First-principles data

1. C (Fd-3m), O on C's site next to S on C's site, charge +1, Cs symmetry, atom: the defect's O, with 2 C as neighbours: r²SCAN ∠(C–O–C) 132 degrees